compound  case  functional  remark  farthest excursion of the struck atom (after a recoil of 39.1 eV) [Å]  farthest excursion of the struck atom (after a recoil of 42.8 eV) [Å]
HfO₂  primary knock-on oxygen atom, monoclinic P2_1/c baddeleyite structure with a < b < c and β = 99°, CN = 3 (Hf), 192-atom cell, 0 K, knock-on direction [1 -0.98 0.34], 17° off aiming at a bonded neighbour, line of flight 0.6 Å from the Hf atom 2.0 Å in front  r2SCAN molecular dynamics  the pseudopotentials are a few % off in the closest collision  3.68  5.46